Within GGA-PBEsol, orthorhombic Ti3TaSi2 in Cmmm is found to have a longitudinal speed of sound in a polycrystal of 5.911 km/s, a transverse speed of sound in a polycrystal of 3.053 km/s and an elastic Debye temperature of 411.6 K. monoclinic Nb4CN in C2/m was studied in GGA-PBEsol, where its longitudinal speed of sound in a polycrystal equals 7.103 km/s, its transverse speed of sound in a polycrystal equals 3.899 km/s and its elastic Debye temperature equals 541.8 K.